Computed values

- clean Mo(110) surface, C atom (in C8H10O2Ru; bonded to 2 H, C and Ru; one of 2 alike) of the adsorbed product of the step Ru(dmbd)(CO)3 → Ru(dmbd)(CO)2* + CO* (dmbd = 2,3-dimethylbutadiene), coverage 0.89 per nm²: r2SCAN on r2SCAN+rVV10 geometries (remark: the product may have lower forms) Bader effective charge of carbon in the ground state -0.14 e, Bader charge on C in the core-hole state, including the charge of the hole -1.18 e, extra electrons in the adsorbate's Bader volumes with the core hole relative to the ground state (overestimate of charge transfer) 0.90, difference between the highest and lowest initial-state C 1s shifts of like atoms 0.10 eV
- glassy Ta₂O₅, reaction Ta-O + NH3 → Ta-NH2 + H-O of one molecule with one Ta-O bond, at one 2.04 Å bond picked for a low transition state, with the attacked Ta bonded to 6 O, and the leaving O to 2 Ta at an angle of 110° to the bond, in the product: r2SCAN+rVV10 (remark: a learned potential made the glass; other bonds change too; the attacked bond doesn't fully break) Bader effective charge of the Ta being attacked 3.00 e, Bader charge of the leaving oxygen -1.26 e, Bader charge of the nitrogen from the molecule -1.34 e, partial charge (Bader) on the transferred H 0.66 e
- gaseous bis(ethylcyclopentadienyl)magnesium (Mg(EtCp)2), C atom (bonded to 3 C and Mg; one of 2 alike), isolated molecule: PBEsol ΔSCF on r2SCAN+rVV10 geometries (remark: its lab check passed, but lacked some of these elements) C 1s photoelectron peak position on a vacuum-referenced binding-energy scale calibrated with one experimental line 289.95 eV, carbon 1s core-electron binding energy shift (ΔCEBE) from C bonded to 4 H in gaseous CH₄ -0.89 eV
- isolated system of one neutral magnesium atom and one neutral niobium atom, lowest electronic state found, head-on collision, by centre-of-mass energy: scalar-relativistic Hartree-Fock (remark: not checked against measurements) r_min(E = 1 eV) 2.349 Å, r_min(E = 3 eV) 2.000 Å, r_min(E = 10 eV) 1.637 Å, r_min(E = 30 eV) 1.320 Å, r_min(E = 100 eV) 1.001 Å, r_min(E = 300 eV) 0.722 Å
- cleavage by aqueous HF of the Zr–N bond in a Zr(OH)₃-NH₂ cluster modeling the oxidized surface of zirconium nitride, 3 further explicit waters, etchant at 1 mol/L, a path on which the metal first binds the new group: ωB97M-V/C-PCM//B3LYP-D4 (remark: this method missed its lab check; the change with temperature is unreliable; the metal has fewer neighbors than in many solids, so may react far more easily than its film; the metal may hold too few waters; ωB97M-V's barriers on metals are below measured ones) per-bond log10 TST rate (rate in s⁻¹) for 1 M etchant at T = 80 °C 3.8
- gaseous Mo(NH3), name: amminemolybdenum: ωB97M-V without VV10//ωB97X-D3(BJ) (remark: a ground state's spin is unsure) electric dipole moment 5.39 D
- corundum (Al₂O₃), tantalum-on-aluminum substitution (Ta_Al), charge +2, no free-carrier scattering, 1e20 defects/cm³: HSE06 (partly with r2SCAN force constants) + T-matrix and Boltzmann transport (remark: the same calculation in r2SCAN missed its lab check on dopants that give free carriers) mean rate of pure mass-difference scattering of phonons by defects at 2 THz 4.2 ns⁻¹, mean rate of pure mass-difference scattering of phonons by defects at 3 THz 67 ns⁻¹, mean rate of pure mass-difference scattering of phonons by defects at 4 THz 550 ns⁻¹, mean rate of pure mass-difference scattering of phonons by defects at 6 THz 84 ns⁻¹, mean rate of pure mass-difference scattering of phonons by defects at 8 THz 69 ns⁻¹, mean rate of pure mass-difference scattering of phonons by defects at 12 THz 42 ns⁻¹
- ZnGaInO₄ (space group P2/m), fluorine–nitrogen complex (F_O–N_O), Ga and Zn ordered in rows, charge +1, spin 1/2, on the O site with 2 Ga and 2 Zn at a mean 2.03 Å and the O site with 3 In and 1 Zn at a mean 2.12 Å, about Cs symmetry, nucleus: Zn with 3 O at 1.94 to 2.15 Å, 1 N at 1.95 Å and 1 F at 2.20 Å, 1.95 Å from the atom with the most spin: hybrid DFT (HSE06) ⁶⁷Zn quadrupolar coupling constant CQ 29.2 MHz, asymmetry parameter of the electric-field-gradient (EFG) tensor 0.56, net unpaired spin inside the atomic Voronoi polyhedron 0.005 electrons, PAW-sphere s spin population of the atom -0.007 electrons, integrated p spin density inside the atomic PAW sphere -0.004 electrons, atomic d spin population ρd (PAW sphere) 0.012 electrons
- aqueous conversion of [In(NH3)2(OH)(H2O)3]²⁺ (distorted octahedral, singlet) to [In(NH3)2(OH)(H2O)2]²⁺ (trigonal bipyramidal, singlet), balanced by liquid water: LC-ωPBE-D3(BJ)/SMD//B3LYP-D4 with no outer waters (remark: not checked against measurements) standard Gibbs free energy change at 25 °C 4.2 kJ/mol
- the reaction Ti(CH3)(NH3)Cl3* → Ti(NH3)Cl3* + CH3* on N/Ti-terminated TiN(100): harmonic transition-state theory on r2SCAN+rVV10//rev-vdW-DF2 (remark: the same calculation in rev-vdW-DF2 missed its lab check on barriers) log10(kf/s⁻¹) at 200 °C -1.3, log10(kf/s⁻¹) at 300 °C 1.2, log10(kf/s⁻¹) at 400 °C 3.0, log₁₀(k_−1/s⁻¹), reverse step, per site with θ = 1 for each reacting adsorbate, T = 300 °C 6.5
- interstitial O at the Σ5 (310)[001] STGB in CaF2-type CoSi₂, one solute atom per 0.89 nm²: DFT (r2SCAN) (remark: not checked against measurements) lowest segregation energy relative to an interstitial site in bulk CoSi₂ (negative = favored) -1.50 eV
- electron-induced heterolytic dissociation MnBr(CO)₄ → MnBr(CO)₃⁻ + CO⁺ in the gas phase: PBE0-D3(BJ)//ωB97X-D3(BJ) (remark: not checked against measurements; the double hybrid and the other functionals disagree) minimum energy thermochemically required for the reaction at 0 K 12.91 eV
- non-crystalline SiO₂ with 4.1 surface OH groups per square nanometer, reaction O-H* + BuCHCH2 → O-(BuCHCH2·H)* (BuCHCH2 = 1-hexene), 1.45 nm² cell: r2SCAN+rVV10 (remark: not checked against measurements; one patch of a glass that a learned potential made; the slab has a lower form) energy change from isolated reactants to adsorbed products, surface annealed -1.18 eV
- hydrogen-covered AlN(0001̄), reaction Al(CH3)3(g) + H* → Al(CH3)2* + CH4(g) (exchange with a surface group; the molecule's C atom bonds to the surface group's H atom, and the rest of the molecule stays on the surface) at a surface N atom, H on three top atoms in four, 1.00 nm² cell: transition-state theory on RPBE//r2SCAN+rVV10 (remark: not checked against measurements) decadic logarithm of the rate per available site in 1/s, from the gas phase over the barrier, at 1 Torr and 1100 °C -1.9, decadic logarithm of the rate per available site in 1/s, from the gas phase over the barrier, at 1 Torr and 1350 °C -1.6, decadic logarithm of the rate per available site in 1/s, from the gas phase over the barrier, at 1 Torr and 1600 °C -1.4, log k (base 10, s⁻¹) referenced to the adsorbed state, T = 1100 °C 9.2, log k (base 10, s⁻¹) referenced to the adsorbed state, T = 1350 °C 9.9, log k (base 10, s⁻¹) referenced to the adsorbed state, T = 1600 °C 10.4
- amorphous HfO2 with 6.7 OH per nm², reaction butanal → C4H7O* + H* (as an enolate), 1.19 nm² cell: rev-vdW-DF2//r2SCAN+rVV10 (remark: not checked against measurements; one patch of a glass that a learned potential made) energy change from isolated reactants to adsorbed products, surface annealed -0.76 eV
- the gas-phase dissociative electron attachment e⁻ + CF3CH=CHF → CF3CHCF + H⁻, parent molecule: (E)-1,3,3,3-tetrafluoropropene: r2SCAN-D4//ωB97X-D3(BJ) (remark: not checked against measurements) minimum energy thermochemically required for the reaction at 0 K 3.93 eV
- [Zn(C₅H₅N)(H₂O)₅]²⁺(aq), octahedral, singlet, ligand bound by 1 ring N; ligand, in any protonation state: pyridine: ωB97M-V/SMD//B3LYP-D4 with 12 explicit outer waters total IAO charge on the outer water molecules 0.43 e
- Ti(CH₃)Cl₃* → TiCl₃* + CH₃* on Si-terminated C54-TiSi₂(111): harmonic transition-state theory on r2SCAN+rVV10//rev-vdW-DF2 (remark: the same calculation in rev-vdW-DF2 missed its lab check on barriers; the surface itself rearranges) log10(kf/s⁻¹) at 200 °C 10.9, log10(kf/s⁻¹) at 300 °C 11.2, log10(kf/s⁻¹) at 400 °C 11.4, log₁₀(k_−1/s⁻¹), reverse step, per site with θ = 1 for each reacting adsorbate, T = 300 °C 7.4, log10 of the reactive sticking coefficient at 300 °C 0.0
- Sc(CH3NC(CH3)NCH2)Cp2 adsorbed on Sc/Si-terminated ScSi(010) (axes c < a < b): optB88-vdW//rev-vdW-DF2 (remark: the same calculation in rev-vdW-DF2 missed its lab check; the program warned about an electronic state) E_f (vs. Sc(s), CH₄(g), NH₃(g), H₂(g)) 9.90 eV
- gaseous Mo(C5H4tBu)2(Se2), from the crystal with space group P21/c, 4 formula units per primitive cell: rev-vdW-DF2 electric dipole moment 5.57 D, mean Mo–Se bond distance 2.615 Å, mean Mo–C bond distance 2.326 Å
- amorphous Ga-Zn oxide (Ga:Zn = 2:1), Zn atom (bonded to 3 O at 1.84 to 1.90 Å), defect-free, quenched sample 2: r2SCAN with semicore states (remark: such values missed their lab check; a learned potential made the glass) nuclear quadrupole coupling constant C_Q of ⁶⁷Zn 63.3 MHz
- amorphous In-Ga-Zn oxide (In:Ga:Zn = 1:3:2), O atom (bonded to 1 In, 1 Ga and 2 Zn at 1.82 to 2.17 Å), defect-free, quenched sample 2: r2SCAN with semicore states (remark: such values missed their lab check; a learned potential made the glass) oxygen-17 quadrupolar coupling C_Q -3.15 MHz
- SiCH3 adsorbed on the Ir (111) facet: r2SCAN+rVV10//rev-vdW-DF2 (remark: the same calculation in rev-vdW-DF2 missed its lab check) formation energy w.r.t. CH₄(g) + SiH₄(g) + H₂(g) -2.36 eV
- beta-Si₃N₄, carbon in an interstitial position (Cᵢ), net spin 2 μB at charge 0 and 1 μB at charge -1: hybrid DFT (HSE06) (remark: such values missed their lab check) lattice relaxation energy in charge state 0, starting from the relaxed structure of charge state -1 1.51 eV, S (q = 0, from the q = -1 geometry) 33, ħω_eff, charge state q = 0, along the 0/-1 configuration coordinate 42 meV, lattice relaxation energy in charge state -1, starting from the relaxed structure of charge state 0 1.36 eV, S (q = -1, from the q = 0 geometry) 21, ħω_eff, charge state q = -1, along the 0/-1 configuration coordinate 58 meV